The complex formed by Si substituting for Ga and In substituting for Ga in β-gallium oxide (charge +1, at a 6-fold site of Ga and a 4-fold site of Ga, C1 symmetry, local vibrational mode: the 3rd highest of 4, mainly a stretch of O-Si) was studied in RPBE at r²SCAN's lattice (remark: its lab check passed, but had no case like this), where its wave number within the harmonic approximation equals 849 cm-1.